1. bare W(110), surface W atom (bonded to H and 10 W; level with the adsorbate-free surface's top heavy atom; one of 2 alike) beside reacted NH2 (split into NH (on W) and H (on W)), coverage 0.88 per nm²: r2SCAN ΔSCF on r2SCAN+rVV10 geometries (remark: its lab check passed, but had no case like this; other products may be lower) Fermi-referenced W 4f7/2 XPS binding energy calibrated to a single measured peak 31.23 eV, XPS chemical shift of W 4f7/2 from the substrate component -0.16 eV, ΔBE_initial(W 4f7/2) vs. substrate peak 0.01 eV, W 4f7/2 final-state shift vs. the substrate line -0.17 eV